DFT results

4H-SiC, Si-site Al adjacent to a Si vacancy
functional: hybrid DFT (HSE06)
remark: Al_Si–v_Si(-4) may not be converged; Al_Si–v_Si can rearrange into a lower defect
spin magnetic moment in the -4 charge state: 1 μB

orthorhombic HfO₂ [Pca2₁, No. 29], Hf-site La adjacent to Hf-site Sr
functional: hybrid DFT (HSE06)
spin magnetic moment in the -1 charge state: 0 μB